We ran GGA-PBE on the (111) surface of vacancy-ordered double perovskite Cs2MoCl6 (Fm-3m) (12.2 Å film) and found that its work function is 5.00 eV.
When the (001) surface of In (Im-3m) (11.4 Å film) is calculated with r²SCAN, the work function is 3.87 eV. Experimentally, In (tetragonal, In type, I4/mmm) has a work function of 4.08 eV.
We ran revPBE on the (100) surface of rutile VO2 (P42/mnm) (9.1 Å film) and found that its work function is 5.51 eV. Experiment gives VO2 (P21/c) a work function of 4.81 eV.
We ran GGA-PBEsol on the (010) surface of VGeSn (Fdd2) (4.5 Å film) and found that its work function is 4.44 eV.
When a (10-10) slab of NbReSi (P-62m, no. 189) (11.9-Å-thick slab) is calculated with GGA-PBE, the work function is 4.47 eV.
We ran revPBE on a (100) slab of AgCuIn4 (I422, no. 97) (13.5-Å-thick slab) and found that its work function is 3.68 eV.
When B on a lattice site (BC) in a sheet of C (carbon) (B doping level: 12.5%) is calculated with r²SCAN, the work function is 5.53 eV.
When the (110) surface of ZrAlC2 (P4/mmm) (6.8 Å film) is calculated with DFT-LDA, the work function is 4.55 eV.
When a (0001) film of Fe (elemental iron) (thickness t ≈ 10 Å) is calculated with optB88-vdW (remark: doubtful), the work function is 5.42 eV.
We ran GGA-PBEsol on a (0001) film of Pd2Rh (slab thickness ca. 14 Å, Miller indices {111} in the underlying cubic lattice, Pt substitution at the outermost Pd positions) (remark: doubtful) and found that its work function is 5.68 eV.
When a (010) film of PtSi (platinum monosilicide) (ca. 7 Å thick, outermost platinum exchanged for cobalt) is calculated with GGA-PBE, the work function is 4.71 eV.
When a (101) slab of φ-AgIn2 (8.9-Å-thick slab) is calculated with WC, the work function is 3.85 eV.
We ran DFT-LDA on a (010) slab of CoGeNiSi (Pmc2_1, no. 26) (11.6-Å-thick slab) and found that its work function is 4.62 eV.
We ran GGA-PBEsol on a sheet of NbSSe (remark: doubtful) and found that its work function is 5.88 eV.
We ran DFT-LDA on a (010) film of FeSb2 (iron diantimonide) (ca. 13 Å thick, outermost antimony exchanged for phosphorus) and found that its work function is 4.81 eV.
When a (100) slab of Cu2Ge2Th (I4/mmm, no. 139) (4.1-Å-thick slab) is calculated with GGA-PBEsol, the work function is 4.24 eV.
When a (100) slab of B2CoFe (Pmn2_1, no. 31) (7.5-Å-thick slab) is calculated with GGA-PBEsol, the work function is 5.14 eV.
We ran r²SCAN+D3(BJ) on a (11-20) slab of CN2Nb3 (P-6m2, no. 187) (7.5-Å-thick slab) and found that its work function is 4.11 eV.
When a (110) film of AlSb (aluminium antimonide) (ca. 8 Å thick, outermost antimony exchanged for bismuth) is calculated with GGA-PBEsol, the work function is 4.51 eV.
We ran PBE+D3(BJ) on a sheet of CdI2-type platinum(IV) selenide (5 layers thick) and found that its work function is 4.71 eV.
When a (11-20) film of SbAs (antimony arsenide) (ca. 10 Å thick, outermost antimony exchanged for bismuth) is calculated with PBE+D3, the work function is 4.14 eV.
When a (11-20) slab of Hg2La (P6/mmm, no. 191) (12.5-Å-thick slab) is calculated with GGA-PBEsol, the work function is 3.92 eV.
When a sheet of NbSeTe (P6_3mc, no. 186) (5 layers thick) is calculated with rev-vdW-DF2 (remark: doubtful), the work function is 5.42 eV.
When a (010) slab of NiPdSi2 (Pmc2_1, no. 26) (5.8-Å-thick slab) is calculated with GGA-PBE, the work function is 4.18 eV.
When the (101) surface of theta-Al2Cu (I4/mcm) (7.6 Å film) is calculated with DFT-LDA, the work function is 4.64 eV.
When a (110) slab of CoNiPt2 (Pmmm, no. 47) (8.6-Å-thick slab) is calculated with GGA-PBE, the work function is 5.27 eV.
We ran r²SCAN on the (001) surface of Co3Ni2Si10 (C2/m) (8.1 Å film) and found that its work function is 4.95 eV.
We ran GGA-PBEsol on a (001) slab of B20 AlPd (9.8-Å-thick slab) and found that its work function is 4.43 eV.
We ran rSCAN on a (001) slab of theta-CuGa2 (11.5-Å-thick slab) and found that its work function is 4.90 eV.
We ran r²SCAN on a (001) slab of rock-salt indium mononitride (11.6-Å-thick slab) and found that its work function is 4.32 eV.
When a (110) film of Mo2W (ca. 9 Å thick, outermost molybdenum exchanged for niobium) is calculated with GGA-PBEsol, the work function is 4.68 eV.
When a (11-20) slab of CHfNZr (R3m, no. 160) (8.2-Å-thick slab) is calculated with GGA-PBE, the work function is 3.15 eV.